Within mBEEF, HfTiPd2W2 [Imm2] is found to have a volume of 16.6 Å³/atom. TiAs [P-6m2] was studied in HSE, where its density of states within about 0.2 eV of the Fermi level equals 0.206 states/eV per atom, its spin polarisation near the Fermi level equals 18.95 % and its largest spin moment on one atom equals 0.717 μB. Within DFT-LDA, SnSeTe [P-3m1] (-1.5% biaxial strain in the (0001) plane) is found to have a density of states within about 0.2 eV of the Fermi level of 0.551 states/eV per atom, an energy relative to the unstrained cell of 1.127 meV/atom and a mean in-plane stress, positive in tension of -0.396 GPa. Within r²SCAN, SrPt2Ag3 [P6/mmm] is found to have a density of states within about 0.2 eV of the Fermi level of 0.300 states/eV per atom, a Drude plasma energy (mean over directions) of 5.623 eV, a Drude plasma energy (in the basal plane) of 4.814 eV, a Drude plasma energy (along c) of 6.965 eV, a resistivity times mean free path, ρλ (mean over directions) of 14.60 10⁻¹⁶ Ω m² and a resistivity times mean free path, ρλ (in the basal plane) of 18.80 10⁻¹⁶ Ω m².